Simulation summary

monoclinic Ca3Pt2Ga9 (C2/m, monoclinic), neutral vacant Ca site (12-fold site), cell size N_atoms = 28 / r2SCAN / average outward movement of the atoms coordinating the defect site -0.133 angstrom / maximum host-atom displacement Δr_max 0.775 angstrom
VSn4S3Se7 (P3m1), Bi substituting for Sn (site 2 of 4), 1 in 12 / HISS / highest spin moment of any atom 2.036 μB